First-principles data

formula	space group	system	method	remark	result
hydroxylated monoclinic HfO2(-111), with 2.3 terminal OH and 2.3 bridging OH per nm²	-	N atom (in C7H12HfNO; bonded to 2 C and Hf, and to Hf of the surface) of the adsorbed product of the step O-Hf(C5H5)(NMe2)2* + H2O → O-Hf(C5H5)(NMe2)(OH)* + HNMe2 (earlier: HfCp(NMe2)3 binds at O-H and loses NMe2 as HNMe2), coverage 0.76 per nm²	PBEsol ΔSCF on r²SCAN+rVV10 geometries	not checked against measurements; the product may have lower forms	nitrogen 1s core-electron binding-energy shift relative to N bonded to 2 C and Hf in gaseous HfCp(NMe2)3, averaged over 3 such atoms 0.19 eV
glassy Ga2O3	-	O atom (neighbours Ga at 1.84 Å (which has 4 O), Ga at 1.96 Å (4 O), Ga at 2.08 Å (6 O); 2.44 Å from the defect) at interstitial H (charge -1; as H on metal; nearest metals Ga at 1.6 Å, Ga at 1.9 Å, Ga at 2.9 Å, Ga at 3.0 Å and Ga at 3.4 Å)	r²SCAN	such values missed their lab check; a learned potential made the glass; usually not the lowest form at this charge; includes a lasting rearrangement of the glass; the sign means little, as η is near 1	¹⁷O quadrupole coupling C_Q (eQV_zz/h) 4.18 MHz; asymmetry ηQ of the quadrupole coupling tensor 0.89
amorphous phase of In-Ga-Zn-O with 3:1:1 cation stoichiometry	-	In atom (bonded to 5 O and 1 H; to 5 O without the defect; 2.20 Å from the defect) at interstitial H (charge -1; as H on metal; nearest metals In at 1.9 Å, In at 2.2 Å, Ga at 2.8 Å, Zn at 2.9 Å and In at 2.9 Å)	HSE06 on r²SCAN geometries	such values missed their lab check, which had only other elements; a learned potential made the glass; usually not the lowest form at this charge	¹¹⁵In quadrupolar coupling constant C_Q -269 MHz
layer of O adatoms on the (100) surface of Rh	-	surface cell area 1.16 nm²	r²SCAN+rVV10//rev-vdW-DF2	the surface itself rearranges; may be far too high, as forms that rebuild the surface were set aside	E_f per adsorbate at 13.8 nm⁻² (average, referenced to O2(g)) -1.64 eV; E_f per adsorbate at 16.3 nm⁻² (average, referenced to O2(g)) -1.47 eV; E_f per adsorbate at 17.2 nm⁻² (average, referenced to O2(g)) -1.34 eV
amorphous phase of In-Ga-Zn-O with 1:4:1 cation stoichiometry	-	Zn atom (bonded to 5 O; to 4 O without the defect; 3.18 Å from the defect) at an O vacancy (charge +2; the missing O was bonded to 2 Ga and 1 Zn; nearest metals Ga at 2.1 Å, Ga at 2.4 Å, Ga at 2.8 Å, Ga at 3.0 Å and Zn at 3.2 Å)	r²SCAN	such values missed their lab check; a learned potential made the glass; the sign means little, as η is near 1	⁶⁷Zn NMR quadrupolar coupling parameter C_Q -30.5 MHz; asymmetry ηQ of the quadrupole coupling tensor 0.93
4H-SiC	P63mc	Mg_Si–P_C center, 4H polytype, charge 0, Cs but nearly C3v symmetry, local vibrational mode: the 3rd highest of 4, mostly of atoms other than the defect's Mg, in a phonon gap	r²SCAN	its lab check passed, but had no case like this	¹²C→¹³C isotope shift of the harmonic frequency for one C atom 2.52 Å from the defect's Mg -19.5 cm⁻¹
ZnO (space group P63mc) doped with 2.6×10²¹ cm⁻³ Tl (6.25% of the Zn sublattice)	-	periodic doping, neutral charge state, lattice vectors held at pristine r2SCAN values, 3m symmetry at the dopant	r²SCAN	not checked against measurements	interatomic distance from Tl averaged over its first nearest neighbors (1NN) 2.208 Å; smallest interatomic separation between Tl and its nearest neighbors (NN) 2.194 Å; max. Tl NN distance 2.249 Å; off-centre displacement of thallium 0.10 Å; mean undoped-host bond length at the substitution site 1.973 Å
Si(100)-2×1 surface saturated with H–Si–Si–OH dimers, all oriented the same way within a row	-	Sn atom (bonded to 4 Cl, and to O of the surface) of intact adsorbed SnCl4, coverage 0.85 × 10¹⁴ cm⁻²	r²SCAN+rVV10	the surface is metastable, as it has a lower form; at best metastable, as a reacted form is lower	shortest Sn-Cl bond distance 2.33 Å; d_max(Sn–Cl) 2.35 Å; tin–oxygen bond distance to the surface 2.26 Å; z − z(top heavy atom of the adsorbate-free surface) 1.8 Å
reaction Ni(acac)2* + H* → Ni(acac)* + Hacac* on Al-terminated NiAl(100)	-	Hacac: acetylacetone (enol), acac: acetylacetonate	rev-vdW-DF2	this method missed its lab check; the path may rise further; an H atom lies under the surface at this top, so a lower path may exist; the barrier may be far too high, as the path may not begin at the reactant's lowest pose; only an estimate, as no saddle converged	transition-state energy relative to the separately adsorbed reactants 2.64 eV
low quartz (SiO2)	-	B_Si–S_O center, charge +2, spin 1/2, about C1 symmetry, nucleus: O with 1 B at 1.33 Å and 1 Si at 1.65 Å, 2.96 Å from the atom with the most spin	r²SCAN on HSE06 geometries	in a test radical the isotropic part was over 25% off the all-electron value	isotropic hyperfine parameter a for ¹⁷O -9.63 MHz; ¹⁷O anisotropic hfi parameter (A∥ − a)/2 -3.42 MHz
polar Pca2₁ phase of Hf0.5Zr0.5O2 with 6.25 cat.% Mg and compensating vacancies on 3.12% of O sites	-	in-plane cell vectors of the polar phase's (001) plane scaled by 0% biaxial strain, own orientation of lowest energy, one special quasi-random Hf15Zr15Mg2O62 cell	HSE06 on r²SCAN+rVV10 geometries	not checked against measurements	relative energy (polar Pca2_1 film = 0) 0.0 meV per formula unit
clean In-adatom InN(0001)-(2×2) surface	-	reaction B(C2H5)3(g) → B(C2H5)2* + C2H5* (dissociative adsorption; B(C2H5)2 goes to the In adatom and C2H5 to the In rest atom) at an adatom and the nearest rest atom (bare In and bare In), 1.30 nm² surface cell	transition-state theory on rev-vdW-DF2//r²SCAN+rVV10	r2SCAN+rVV10 missed its lab check on barriers; its electronic state is in doubt; the path was followed in a higher electronic state; the surface has already gained unpaired spins	common logarithm of the rate constant in s⁻¹ for the adsorbed reactant to cross the barrier at 400 °C 4.7; common logarithm of the rate constant in s⁻¹ for the adsorbed reactant to cross the barrier at 550 °C 6.2; common logarithm of the rate constant in s⁻¹ for the adsorbed reactant to cross the barrier at 700 °C 7.2
hexagonal AlTi2C	P63/mmc	Ga_Al	PBEsol on r²SCAN geometries	not checked against measurements	dissolution energy of Ga with elemental bulk Ga and Al as reference states -0.25 eV
homogeneous gas reaction MoO2Br2 + HF → MoO(OH)Br2F (addition route)	-	-	CCSD(T)//ωB97X-D3(BJ)	not checked against measurements	ΔH_rxn at 298 K 16.3 kJ mol⁻¹
BN	P63mc	wurtzite structure, in shear on (0001) along [2-1-10], other stresses relaxed	PBEsol	-	τ_true at shear strain γ = 1.4% 4.66 GPa; τ_true at shear strain γ = 3.5% 11.6 GPa; τ_true at shear strain γ = 7% 23.0 GPa; τ_true at shear strain γ = 10.5% 33.8 GPa; τ_true at shear strain γ = 14% 43.9 GPa; τ_true at shear strain γ = 17.5% 52.9 GPa
interstitial hydrogen in amorphous indium hafnium oxide (In:Hf = 5:1)	-	model 3 (155 atoms/cell)	r²SCAN + transition-state theory	a learned potential made the glass; the activation energy is too high, to judge by measurements on In-Ga-Zn oxides	activation energy Ea for diffusion of the defect with charge +1 between 100 and 400 °C 1.12 eV; log10 of the diffusion prefactor in cm²/s (charge +1, 100 to 400 °C) -1.7
antimonselite (Sb2Se3)	-	Li_Sb, Wyckoff position 4c, coordinated by 6 Se at an average distance of 2.95 Å	HSE06	a further charge may be stable	highest stable charge q 0.00 e; lowest stable charge state -2 e
B1 PbS	-	Cr_i	DD-RSH-CAM	a lower state may be missing; this method missed its lab check on levels	zero-phonon line energy E_ZPL for capture of a hole by the defect with charge +1 0.44 eV; E_rel (h⁺ capture at q = +1) 0.35 eV; average phonon energy for hole capture in charge state +1 21 meV; Huang–Rhys factor S (lower bound, hole capture, q = +1) 16.9; classical barrier height Eb for nonradiative h⁺ capture at q = +1 0.01 eV
amorphous GeO2	-	reaction Ge-O + NH3 → Ge-NH2 + H-O of one molecule with one Ge-O bond, at one 1.76 Å bond picked as typical, with the attacked Ge bonded to O at 1.76, O at 1.76, O at 1.76 and O at 1.77 Å, and the leaving O to 2 Ge at an angle of 126° to the bond	r²SCAN+rVV10	a learned potential made the glass; the highest of 2 saddles; includes a lasting rearrangement of the glass; a higher saddle may lie on the way	ZPE correction to the TS energy (relative to the gas-phase molecule and the empty glass) 0.02 eV
dissociation of adsorbed Al(C2H5)I into Al(C2H5)* and I* on Al-terminated ZrAl3(110) (D0₂₃ structure)	-	-	rev-vdW-DF2	this method missed its lab check; no saddle was found on the path	peak energy of the proposed reaction pathway with respect to the adsorbed reactant 0.00 eV
amorphous phase of In-Ga-Zn-O with 2:1:3 cation stoichiometry	-	O atom (bonded to 2 In, 1 Ga and 1 Zn; 3.82 Å from the defect) at interstitial H (charge +1; as a hydroxyl; nearest metals Zn at 2.4 Å, In at 2.5 Å, Zn at 2.7 Å, In at 2.7 Å and Ga at 3.0 Å)	HSE06 on r²SCAN geometries	such values missed their lab check; a learned potential made the glass; includes a lasting rearrangement of the glass	¹⁷O quadrupole coupling C_Q (eQV_zz/h) 3.72 MHz
amorphous In-Ga oxide (In:Ga = 2:1)	-	Ga atom (bonded to 4 O; 1.99 Å from the defect) at an O vacancy (charge +2; the missing O was bonded to 2 In and 1 Ga; nearest metals Ga at 2.0 Å, In at 2.3 Å, In at 2.6 Å, Ga at 2.9 Å and Ga at 3.7 Å)	r²SCAN	not checked against measurements; a learned potential made the glass; without the cell's charged background, about 0.2 eV higher per unit of positive charge; with the core hole its sign may differ	initial-state contribution to the Ga 1s binding energy shift from the average over Ga atoms in the defect-free film 0.15 eV; initial-state Ga 1s core-level shift (CLS) from the same atom's binding energy in the pristine structure 0.45 eV
Pt(MeCp)Me3 adsorbed on bare hexagonal La2O3(0001)	-	0.83 intact molecules per nm²	HSE06-D3//r²SCAN+rVV10	not checked against measurements	binding energy to the surface (negative if bound) -1.08 eV
H in place of one Si atom 0.5 Å below the Si-terminated tetragonal MoSi2(112) surface	-	H sits at the side of the vacancy, whose formation is included	RPBE on rescaled rev-vdW-DF2 geometries	the same calculation in rev-vdW-DF2 missed its lab check on pure metals	substitutional formation energy of H on the Si site relative to ½ H2(g) and bulk Si 0.88 eV; ΔE_seg (this site minus the equivalent site at 4.4 Å depth) -1.56 eV
amorphous phase of In-Ga-Zn-O with 2:1:1 cation stoichiometry	-	nearest metal to an H on metal at an O vacancy holding two H (charge 0)	r²SCAN ΔSCF	not checked against measurements; a learned potential made the glass; some sites include a lasting rearrangement of the glass	avg. ΔBE(In 3d) (8 In sites, vs. mean In BE of the defect-free film) 0.20 eV; lowest In 3d chemical shift from the mean indium binding energy in the defect-free film (8 sites where the atom is indium) -0.14 eV
(CH3)3CNH2 on the hfac-covered Ir(111) surface (1.9 hfac nm⁻²)	-	1.61 nm² cell, hfac: hexafluoroacetylacetonate	rev-vdW-DF2	-	adsorbate net charge from Bader charge analysis 0.36 e; change in surface work function after adsorption -0.63 eV; ω_max of the adsorbate (harmonic) 3326 cm⁻¹
TiN(111)/orthorhombic Hf0.5Zr0.5O2/TiN(111) stack with 5.6 additional O atoms per nm²	-	Zr atom (bonded to 6 O at 2.05 to 2.26 Å and 1 F at 2.25 Å; bonded to the added F; 3.0 Å into the orthorhombic Hf0.5Zr0.5O2 from the electrode's outer plane that the polarization points away from) at interstitial F (2.1 Å into the orthorhombic Hf0.5Zr0.5O2 from the electrode's outer plane that the polarization points away from) in a stack	r²SCAN	one small model of the interface; the oxide has a head-to-head domain wall	topological (Bader) charge of Zr in the ground state 2.66 e; number of electrons gained by the core-ionized atom in bands within ~1 eV of EF 0.76
clean Cu(111)	-	C atom (in C2H6N; bonded to 3 H and N; one of 2 alike) of reacted Sn(NMe2)4 (split into C6H18N3Sn (on Cu) and C2H6N (on Cu)), coverage 0.67 × 10¹⁴ cm⁻²	r²SCAN ΔSCF on r²SCAN+rVV10 geometries	not checked against measurements; other products may be lower	Fermi-referenced carbon 1s binding energy plus the adsorbate-free surface's work function, minus the 1s binding energy of carbon bonded to 3 H and N in gaseous Sn(NMe2)4 -1.16 eV; C 1s core-level shift excluding final-state screening (vs. C coordinated to 3 H and one N in Sn(NMe2)4 gas, adsorbate-free substrate work function added) 1.14 eV; final-state (screening) part of the C 1s shift (relative to C bonded to 3 H and N in gaseous Sn(NMe2)4, after adding the adsorbate-free surface's work function) -2.30 eV
monoclinic ZrO2	P21/c	baddeleyite-type, a < b < c setting, β = 99°, fully relaxed uniaxial tension in the [010] direction	RPBE	not checked against measurements; the functionals may not fail in the same way; the crystal gives way abruptly	engineering tensile strain at peak stress 6.9 %
the aqueous cleavage of the Si-Cl bond of SiH3-Cl by HF	-	3 further explicit waters, etchant at 1 mol/L, associative path	ωB97M-V/SMD//B3LYP-D4	this method missed its lab check	Gibbs free energy barrier at 25 °C (largest rise from the reactants or any preceding minimum) 27.5 kJ mol⁻¹; log10 of the per-bond transition state theory rate in s⁻¹ at 25 °C in 1 M etchant 8.0; log k2 (Eyring, per bond, k2 in M⁻¹ s⁻¹, 25 °C, infinite dilution) 8.0
amorphous In-Ga-Zn oxide (In:Ga:Zn = 5:1:3)	-	O atom (bonded to 4 In; 3.62 Å from the defect) at an O vacancy holding one H (charge +1; as H on metal; the missing O was bonded to 2 In and 2 Zn; nearest metals In at 1.9 Å, Zn at 2.0 Å, Zn at 2.4 Å, In at 2.6 Å and Ga at 3.5 Å)	r²SCAN	such values missed their lab check; a learned potential made the glass	¹⁷O quadrupole coupling C_Q (eQV_zz/h) 3.57 MHz; asymmetry ηQ of the quadrupole coupling tensor 0.69
transition state of the gas-phase oxygen transfer Rh(C2H4)2(acac) + N2O → RhO(C2H4)2(acac) + N2	-	singlet path; acac: acetylacetonate	ωB97X-D3(BJ)	spin-contaminated	magnitude of the imaginary vibrational frequency 656 cm⁻¹; Hirshfeld group charge Q of the atoms originating from the first reactant 0.38 e; magnitude of the fragment spin population of reactant 1 0.63